Calculated properties

(10-10)-oriented hexagonal RuB surface in P-6m2, no. 187, outermost layer Ru, subsurface B and, on the other side, outermost layer B, subsurface Ru by r2SCAN → mean specific surface energy 2.88 J/m², half the trace of the mean surface stress tensor (tensile positive) 1.8 N/m
(0001)-oriented delta-MoN surface in P6<sub>3</sub>mc, no. 186, outermost layer N, subsurface 4 Mo and, on the other side, outermost layer 3 N, subsurface 4 Mo by r2SCAN → mean specific surface energy 3.13 J/m², half the trace of the mean surface stress tensor (tensile positive) -0.7 N/m
Y3Cu4Sn4 in Immm, (001) surface, ending in half a plane of Y over 2 Cu and, on the other side, ending in half a plane of Y over YSn2 by r2SCAN → mean specific surface energy 1.29 J/m², half the trace of the mean surface stress tensor (tensile positive) 0.2 N/m
AgIn3As2Se2 in P-4m2, (101) surface, ending in As over In and Se and, on the other side, ending in In over As and Ag by r2SCAN+rVV10 → mean specific surface energy 0.71 J/m², half the trace of the mean surface stress tensor (tensile positive) 0.3 N/m
CePt4In in F-43m, (110) surface, ending in 2 Pt over CePt2In and, on the other side, ending in CePt2In over 2 Pt by r2SCAN → mean specific surface energy 1.39 J/m², half the trace of the mean surface stress tensor (tensile positive) 1.4 N/m
(11-21)-oriented hexagonal ZrRhSn surface in P-62m, no. 189, outermost layer 2 Rh, subsurface 2 Zr and, on the other side, outermost layer Rh, subsurface Sn by r2SCAN → mean specific surface energy 1.34 J/m², half the trace of the mean surface stress tensor (tensile positive) 1.8 N/m
(100)-oriented orthorhombic Ba<sub>2</sub>IrCuAl<sub>4</sub> surface in Amm2, no. 38, outermost layer Al, subsurface BaIr and, on the other side, outermost layer Al, subsurface BaCu by r2SCAN → mean specific surface energy 0.99 J/m², half the trace of the mean surface stress tensor (tensile positive) 0.3 N/m
Cu2O in Imma, (110) surface, ending in half a plane of O over 2 Cu by r2SCAN → mean specific surface energy 0.82 J/m², half the trace of the mean surface stress tensor (tensile positive) 0.1 N/m
(10-11)-oriented hexagonal PrNi<sub>5</sub> surface in P6/mmm, no. 191, outermost layer Ni, subsurface Ni and Ni and, on the other side, outermost layer PrNi<sub>2</sub>, subsurface Ni by r2SCAN → mean specific surface energy 2.02 J/m², half the trace of the mean surface stress tensor (tensile positive) 1.9 N/m
(100)-oriented antiperovskite Ti<sub>3</sub>AlN surface, outermost layer Ti<sub>2</sub>N, subsurface TiAl and, on the other side, outermost layer TiAl, subsurface Ti<sub>2</sub>N by r2SCAN → mean specific surface energy 1.80 J/m², half the trace of the mean surface stress tensor (tensile positive) 2.7 N/m
(110)-oriented monoclinic Ni<sub>19</sub>Ge<sub>12</sub> surface in C2, no. 5, outermost layer Ni<sub>5</sub>Ge<sub>3</sub>, subsurface NiGe and, on the other side, outermost layer Ni<sub>6</sub>Ge<sub>2</sub>, subsurface NiGe<sub>2</sub> by r2SCAN → mean specific surface energy 1.48 J/m², half the trace of the mean surface stress tensor (tensile positive) 2.4 N/m
(01-12)-oriented rhombohedral Mg<sub>2</sub>NiCu<sub>3</sub> surface in R-3m, no. 166, outermost layer a half layer of Mg, subsurface 2 Cu and, on the other side, outermost layer a half layer of Mg, subsurface NiCu by r2SCAN → mean specific surface energy 1.53 J/m², half the trace of the mean surface stress tensor (tensile positive) 0.9 N/m
(2-1-12)-oriented trigonal Zr<sub>6</sub>CN surface in P-31c, no. 163, outermost layer 2 Zr, subsurface Zr and, on the other side, outermost layer C, subsurface 2 Zr by r2SCAN → mean specific surface energy 1.89 J/m², half the trace of the mean surface stress tensor (tensile positive) 1.0 N/m
(100)-oriented cubic Ca<sub>3</sub>Ir<sub>4</sub>Si<sub>4</sub> surface in I-43m, no. 217, outermost layer 2 Ir, subsurface 2 Si and, on the other side, outermost layer 3 Ca, subsurface 2 Ir by r2SCAN → mean specific surface energy 1.65 J/m², half the trace of the mean surface stress tensor (tensile positive) 0.5 N/m
(20-1)-oriented monoclinic Zr<sub>5</sub>N<sub>2</sub> surface in C2/c, no. 15, outermost layer 2 N, subsurface 2 Zr and, on the other side, outermost layer 2 Zr, subsurface Zr by r2SCAN → mean specific surface energy 2.24 J/m², half the trace of the mean surface stress tensor (tensile positive) 1.1 N/m
Pb3ZrTi2O9 in Pmm2, (100) surface, ending in ZrTi2O6 over Pb3O3 and, on the other side, ending in Pb3O3 over ZrTi2O6 by r2SCAN → mean specific surface energy 0.81 J/m², half the trace of the mean surface stress tensor (tensile positive) 1.6 N/m